orthorhombic Sr₃Ti₂RuO₉ in Cmmm, no. 65, Nb on the Ti site, 1 of 4 replaced / r2SCAN meta-GGA (remark: doubtful) / spin polarization near the Fermi level -73.81 %
hexagonal WNi₇ in P-6m2, no. 187, Mn on the Ni site (site 3 of 3), 1 of 21 replaced / r2SCAN meta-GGA / spin polarization near the Fermi level -24.32 % / highest spin moment of any atom 3.411 Bohr magnetons
tetragonal MgHf₃Pd₁₂ in P4/mmm, no. 123, Co on the Pd site (site 1 of 5), 1 of 24 replaced / N12 / spin polarization near the Fermi level -42.38 % / net spin magnetic moment per cell 2.255 Bohr magnetons / highest spin moment of any atom 1.756 Bohr magnetons
monoclinic CrCo₅ (010) surface in Cm, no. 8, 6.2-Å-thick slab / vdW-DF2 (remark: doubtful: the cells may be in different spin or electronic states, so their differences needn't come from the stated change) / spin polarization near the Fermi level -31.10 % / highest spin moment of any atom 1.631 Bohr magnetons
monoclinic FeTaTe₃ in P2₁/m, no. 11, sheet, 2-layer slab / r2SCAN+D3(BJ) (remark: doubtful) / spin polarization near the Fermi level -23.35 %
WSnS4, Cr substituting for Sn in a sheet, 1 in 6 / DFT (PBEsol) / spin polarization near the Fermi level -2.36 % / net spin magnetic moment per cell 1.11 Bohr magnetons / highest spin moment of any atom 1.281 Bohr magnetons
orthorhombic Sr₂Pt₄Ga₃As in C222, no. 21, Co on the Pt site (site 1 of 3), 1 of 12 replaced / r2SCAN meta-GGA / spin polarization near the Fermi level -2.31 % / net spin magnetic moment per cell 1.514 Bohr magnetons / highest spin moment of any atom 1.641 Bohr magnetons
L10 VIr in P4/mmm, no. 123, Pd on the vanadium site, 1 of 16 replaced / DFT (PBEsol) / spin polarization near the Fermi level -1.10 % / net spin magnetic moment per cell 1.564 Bohr magnetons / highest spin moment of any atom 0.554 Bohr magnetons
gamma-TiAl in P4/mmm, Co substituting for Al, 1 in 16 / r2SCAN meta-GGA / spin polarization near the Fermi level 5.66 % / net spin magnetic moment per cell 3.043 Bohr magnetons / highest spin moment of any atom 1.549 Bohr magnetons
tetragonal CoNiCu₃Al₅ (110) surface in P4mm, no. 99, 4.1-Å-thick slab / r2SCAN meta-GGA (remark: doubtful) / spin polarization near the Fermi level -1.87 %
rhombohedral FeRh₄Si₂ (10-11) surface in R-3m, no. 166, 3.5-Å-thick slab / r2SCAN meta-GGA (remark: doubtful) / spin polarization near the Fermi level -16.90 %
La3Cu2BiO8 in P4mm, Fe substituting for Cu (site 1 of 2), 1 in 4 / DFT (PBEsol) (remark: doubtful) / spin polarization near the Fermi level -34.11 % / net spin magnetic moment per cell 3.346 Bohr magnetons
rhombohedral Zr₂TiVN₄ in R3m, no. 160, Fe on the vanadium site, 1 of 4 replaced / DFT (PBEsol) / spin polarization near the Fermi level 3.17 % / net spin magnetic moment per cell 4.355 Bohr magnetons / highest spin moment of any atom 2.957 Bohr magnetons
LiCaCoH₆, (110) film, thickness ≈ 9 Å, Br substituted for the outermost H / DFT (PBEsol) (remark: doubtful) / spin polarization near the Fermi level 2.76 % / highest spin moment of any atom 0.411 Bohr magnetons
Cu4O3 in I41/amd, As substituting for O (site 1 of 2), 1 in 12 / DFT (PBEsol) / spin polarization near the Fermi level -0.25 %
cubic RhCoZnAl (110) surface in F-43m, no. 216, 8.2-Å-thick slab / HSE06 hybrid DFT (remark: doubtful) / spin polarization near the Fermi level -2.94 %
tetragonal Co₂ZnAl₃ (110) surface in P4/mmm, no. 123, 6.1-Å-thick slab / r2SCAN meta-GGA (remark: doubtful) / spin polarization near the Fermi level -6.13 %
tetragonal CeTe₂ (cerium ditelluride) in P4/nmm, no. 129, neutral Te vacancy (8-fold site), calculated in a cell of 24 atoms / DFT (PBEsol) / spin polarization near the Fermi level 69.71 % / highest spin moment of any atom 0.754 Bohr magnetons
orthorhombic Mn₂Pt₅Zn (100) surface in Pbam, no. 55, 5.4-Å-thick slab / HSE06 hybrid DFT / spin polarization near the Fermi level 4.50 % / highest spin moment of any atom 4.462 Bohr magnetons
cubic Ba₂ScZrO₆ in Fm-3m, no. 225, Ti on the Zr site, 1 of 4 replaced / r2SCAN meta-GGA / spin polarization near the Fermi level -54.92 %
6H-BaRuO3 in P63/mmc, Mn substituting for Ru (site 2 of 2), 1 in 6 / DFT (PBEsol) (remark: doubtful: the run may have ended in a false, metastable or unconverged electronic or spin state) / spin polarization near the Fermi level -6.20 % / net spin magnetic moment per cell 0.843 Bohr magnetons
MnFe₂Al₃, (101) film, slab thickness ca. 8 Å, Miller indices {310} in the underlying cubic lattice, In substitution at the outermost Al positions / DFT (PBEsol) (remark: doubtful) / spin polarization near the Fermi level -52.58 %
hexagonal TaFeB₄ (11-20) surface in P6/mmm, no. 191, 6.2-Å-thick slab / r2SCAN meta-GGA / spin polarization near the Fermi level 2.10 % / highest spin moment of any atom 2.043 Bohr magnetons
NbRhCo2 in P4/mmm, Fe substituting for Rh, 1 in 8 / r2SCAN meta-GGA / spin polarization near the Fermi level -71.01 % / net spin magnetic moment per cell 15.08 Bohr magnetons / highest spin moment of any atom 2.342 Bohr magnetons